First-principles data

Nb_Hf defect near the interface between amorphous HfO$_2$ and the amorphous SiO$_2$ beneath it, interface 2, depth 0.2 Å into a-HfO$_2$, 7 oxygen neighbors by r2SCAN (remark: one site in one model; not converged with the cell's size; the same calculation in HSE06 missed its lab check) => E(0/-1) − E$_V$, with E$_V$ of amorphous HfO$_2$ 3.36 eV